formula & symmetry & case & functional & remark & result \\
\hline
Ta$_2$O$_5$ in non-crystalline form & - & reaction Ta-O + NH3 → Ta-NH2 + H-O of one molecule with one Ta-O bond, one bond chosen as representative, 2.02 Å long, coordination 6 O at the attacked Ta and 2 Ta at the leaving O, angle at that O 167° & r2SCAN+rVV10 & a learned potential made the glass; other bonds change too; the attacked bond doesn't fully break & zero-point contribution to the energy of reaction (referenced to the isolated molecule and pristine glass) 0.11 eV \\
amorphous In-Zn-O with In:Zn = 2:1 & - & O atom (bonded to 4 In; 4.00 Å from the defect) at an O vacancy holding two H (charge 0; as two H on metals; the missing O was bonded to 4 In; nearest metals In at 2.1 Å, In at 2.2 Å, In at 2.7 Å, In at 3.0 Å and In at 3.5 Å) & HSE06 on r2SCAN geometries & such values missed their lab check; a learned potential made the glass; the structure isn't a minimum in HSE06 & C_Q (e²qQ/h) of ¹⁷O 1.99 MHz \\
slab model of the orthorhombic Pca21 HfO$_2$ (001) surface (free-standing, 6 cation layers) & - & P ∥ c, 1×2 supercell of area 52 Å², 2 OH⁻/H⁺ adsorbate pairs on the +/− polar faces, 1 Mg on Hf sites plus 1 V_O, dopants in the first cation layer at the + face & r2SCAN+rVV10 & not checked against measurements; sensitive to the arrangement of H & E$_{vac}$ offset change vs. undoped film (P+ face minus P− face) -0.24 eV \\
fragmentation pathway [GeH$_2$F]⁺ → GeHF + [H]⁺ (gas phase) & - & - & ωB97M-V//ωB97X-D3(BJ) & not checked against measurements & 0 K dissociation energy 7.01 eV \\
Cd migration along the Σ9 (221)[1$\bar{1}$0] symmetrical tilt grain boundary in fcc Cu & - & - & DFT (r2SCAN) & this method missed its lab check; may depend on the cell's width & minimum activation energy over directions, referenced to bulk diffusion -0.92 eV; activation energy of the triple product sδD_gb minus that of bulk diffusion (easiest direction) -1.33 eV \\
gaseous MoH(N(CH3)2)3 & - & - & ωB97M-V//ωB97X-D3(BJ) & - & spin-state splitting (singlet minus triplet) 5.2 kJ/mol \\
zinc-blende AlP & - & Sn substitutional on Al, +1 charge state, 1 × 10²⁰ defects per cm³, at 300 K within the relaxation time approximation, excluding scattering by free carriers & HSE06 (partly with r2SCAN force constants) + T-matrix and Boltzmann transport & the same calculation in r2SCAN missed its lab check on dopants that give free carriers; the defect's scattering is probably a little low & phonon frequency at 50% thermal conductivity accumulation 3.8 THz; MFP below which phonons contribute 50% of the lattice thermal conductivity 76 nm \\
SiO$_2$ on Si$_{0.75}$Ge$_{0.25}$(001) pseudomorphic to Si & - & Si dangling bond (backed by two Si and one Ge, a model of the Pb1 centre) near the interface, 1.0 Å into the Si0.75Ge0.25 from interface 1, total charge +1, reaction: Si-H → bare Si + H in a nearby bond & DFT (r2SCAN) & one path at one site in one model; only H's modes are counted; the same calculation in HSE06 missed its lab check & ZPE correction to the forward barrier (H) -0.067 eV; ZPE correction to the forward barrier (D) -0.047 eV; ZPVE correction to the reverse reaction barrier with H -0.060 eV; zero-point energy correction to the reverse barrier for deuterium -0.042 eV; ΔZPE of reaction for H -0.007 eV; reaction-energy shift from zero-point motion for ²H -0.005 eV \\
Ag substituting for Ni at the Σ3 (112)[1$\bar{1}$0] symmetric tilt grain boundary in CsCl-type NiAl & - & number of solute atoms per unit GB area = 2.49 nm⁻² & DFT (r2SCAN) & - & minimum Ag–Al separation 2.54 angstrom; minimum Ag–Ni separation 2.57 angstrom; Q$_{Bader}$ of solute Ag -1.39 e; GB expansion along the plane normal, referenced to the clean GB 0.11 angstrom \\
bare α-Al$_2$O$_3$(0001) slab & - & band of the antisymmetric C-H stretch of CH3 bonded to N (one mode per cell) at the reacting site after the step SiMe3(NMe2) → SiMe3* + NMe2*, supercell cross-section 1.4 nm² & r2SCAN+rVV10 & such values missed their lab check in r2SCAN+rVV10; the product may have lower forms & harmonic normal-mode frequency 3045 cm-1; 0→1 transition wavenumber (Morse oscillator estimate) 2915 cm-1; harmonic vibrational frequency upon H-to-D isotopic substitution 2249 cm-1 \\
aqueous-phase rupture of the Sn–O linkage by HCl in a tin-oxo photoresist modeled as the cluster Sn(CH$_3$)(OH)$_2$-OSn(OH)$_2$CH$_3$ & - & with 3 extra waters treated explicitly, 1 mol L⁻¹ preassembled etchant, metal first coordinates the incoming group & ωB97M-V/SMD//B3LYP-D4 & this method missed its lab check; the metal has fewer neighbors than in many solids, so may react far more easily than its film; the metal may hold too few waters; ωB97M-V's barriers on metals are below measured ones; forms with a further bridge, which can be much lower, were left out & in vacuo electronic energy contribution to the free energy of activation at 25 °C 19.4 kJ/mol; continuum solvation term of the activation Gibbs energy ΔG‡ at 25 °C 16.4 kJ/mol; ΔZPE‡ at 25 °C -6.4 kJ/mol; thermal enthalpy contribution to ΔG‡ at 25 °C -2.7 kJ/mol; −TΔ‡S (25 °C) 5.2 kJ/mol \\
clean TiN(100) & - & WF6 adsorbed on a full inhibitor layer of bis(dimethylamino)dimethylsilane (bound by SiMe2(NMe2)2 → SiC4H12N* + C2H6N*; 1.1 per nm²), less one molecule per cell,, simulation cell cross-section 1.78 nm² & rev-vdW-DF2//r2SCAN+rVV10 & not checked against measurements; its electronic state is in doubt & adsorption energy for molecular (undissociated) adsorption, negative if favourable -3.24 eV \\
ZnO in the P63mc structure containing 8.8×10²⁰ hydrogen impurities per cubic centimeter on 2.08% of the oxygen lattice positions & - & neutral impurities periodically arranged on sites of 3m symmetry, undoped crystal's r2SCAN cell dimensions, no spin-orbit interaction & DFT (r2SCAN) & the same calculation in HSE06 missed its lab check; another form is close in energy, and other methods may prefer it & Fermi level position above the VBM 2.304 eV; blue shift of the absorption edge 1.188 eV; optical effective mass of the conduction electrons 0.479 m0; bare free-carrier plasmon energy 1.59 eV \\
amorphous SiO$_2$ with 4.1 × 10¹⁴ Si-CH$_3$ groups/cm² & - & etch step (*O)2Si(CH3)2 + HF(g) + H2O(g) → (*O)SiF(CH3)2 + *OH + H2O(g) (HF breaking the Si-O back bond, with H2O as the proton's relay), at the Si atom initially bonded to two O (1.64, 1.65 Å) and two C (1.84, 1.85 Å), 1.65 Å bond cleaved, 1.45 nm² surface cell & HSE06-D3(BJ)//r2SCAN+rVV10 with a ωB97M-V cluster correction & not checked against measurements; a better way to the gas may need less; may include the release of crowding strain; one patch of a glass that a learned potential made; one site of one small amorphous model & desorption energy of the gas-phase product 0.19 eV \\
aqueous conversion of [Zr(NO2)(OH)3(H2O)2] (distorted octahedral, singlet, ligand bound by 1 O) to [Zr(NO2)(OH)3(H2O)3] (capped octahedral, singlet, ligand bound by 1 O) & - & balanced by liquid water; ligand, in any protonation state: nitrite & ωB97M-V/SMD//B3LYP-D4 with no outer waters & not checked against measurements & standard-state Gibbs free energy change (25 °C) 24.3 kJ/mol \\
InN & - & Ge substitutional on In & r2SCAN with HSE06 band edges & a further charge may be stable; this method missed its lab check & most positive thermodynamically stable charge state 1 e; lower limit of the stable charge states 0.00 e \\
cassiterite (SnO$_2$) & - & Sn vacancy, charge -2, spin 1, about Ci symmetry, nucleus: Sn with 6 O at 1.97 to 2.11 Å, 3.41 Å from the atom with the most spin, mean of 2 alike & PBEsol on HSE06 geometries & this charge is never the stable one; the isotropic part lacks core polarization & a$_{iso}$(¹¹⁹Sn) 32.3 MHz; axial component b of the tin-119 hyperfine tensor (A∥ = A$_{iso}$ + 2b) -0.52 MHz \\
H at an interstitial site in amorphous In-Ga oxide (In:Ga = 3:1 at. ratio) & - & 180-atom supercell, sample 6 & HSE06 (relaxed in HSE06) & a learned potential made the glass; not checked against measurements; the RPA puts such levels lower in energy & +1/-1 charge-state transition level measured downward from the CBM (each charge at its preferred site, non-hydride configurations excluded at -1) -0.94 eV; +1/-1 transition level depth below the conduction band edge, from the global-minimum site of each charge state -0.67 eV \\
reaction Cu(cyclo[CH2CH2CHCHCH2CHCHCH])* → Cu* + cyclo[CH2CH2CHCHCH2CHCHCH]* on Al-terminated θ-CuAl2(001) & - & - & rev-vdW-DF2 & the saddle has no imaginary mode on a rigid slab; the surface itself rearranges & TS Cu···C distance (bond cleavage) 2.56 angstrom; net adsorbate charge at the transition state from Bader analysis -2.69 e; change in forward activation energy on including zero-point energy -0.01 eV \\
AlAs & - & C–vacancy defect pair ($\mathrm{C_{As}}$–$\mathrm{V_{As}}$), global-minimum configuration found for each charge state & hybrid DFT (HSE06) & the pair may not be bound; not checked against measurements & (0/-2) charge transition level above the VBM at -1.5% hydrostatic volume change 1.651 eV; (0/-2) charge transition level above the VBM at +1.5% hydrostatic volume change 1.720 eV; defect level (0/-2) above E$_v$ with +2% biaxial strain in the (001) plane, in the energetically preferred orientation 1.556 eV; thermodynamic transition level (0/-2) relative to the valence band maximum, uniaxial stress along [110] giving +1% strain, energetically preferred orientation 1.668 eV \\
surface step N$_2$H$_4$* + O* → NH$_2$NH* + OH* on the (10$\bar{1}$5) face of ruthenium & - & - & rev-vdW-DF2 & this method missed its lab check; the barrier may be too low, as DFT didn't follow the whole path & activation barrier from reactants adsorbed at infinite separation 0.69 eV \\
isolated neutral As–Nb atom pair & - & lowest-lying state found, measured from the free-atom dissociation limit & scalar-relativistic MP2 & not checked against measurements & two-body interaction energy at 0.4 Å separation 3994.3 eV; two-body interaction energy at 0.45 Å separation 2875.6 eV; two-body interaction energy at 0.5 Å separation 2125.9 eV; two-body interaction energy at 0.6 Å separation 1121.9 eV; two-body interaction energy at 0.7 Å separation 634.6 eV; two-body interaction energy at 0.8 Å separation 385.2 eV \\
BN & F$\bar{4}$3m & Cu substitutional on B, dopant-favourable growth limit, (Δμ_Cu, Δμ_B) = (0, -1.6) eV with respect to the elements & r2SCAN with HSE06 band edges & not converged with the cell's size; not checked against measurements & formation energy at the VBM for charge state +2 5.96 eV; formation energy at the VBM for charge state +1 5.64 eV; formation energy at the VBM for charge state 0 6.80 eV; formation energy at the VBM for charge state -1 9.13 eV; formation energy at the VBM for charge state -2 12.98 eV; energy of defect formation with the Fermi level at the gap centre 6.24 eV \\
C occupying an interstitial site at an asymmetric Σ = 75 grain boundary (52.2°, boundary planes (3 $\bar{4}$ 0) and (2 $\bar{1}$1 10)) in CsCl-type RuAl & - & rank 1 among 125 sites, lowest MLIP energy first, solute density 0.75 nm⁻² & r2SCAN + Landauer transport & this method missed its lab check on pure metals' clean boundaries & impurity-induced excess boundary resistance (resistance × area) 0.184 fΩ m²; area-specific resistance 1.52 fΩ m²; mean reflection coefficient for electrons arriving from the (3 $\bar{4}$ 0) grain 67.4 %; mean reflection coefficient for electrons arriving from the (2 $\bar{1}$1 10) grain 67.5 %; Landauer conductance divided by cross-sectional area 0.4426 ×10¹⁵ S/m² \\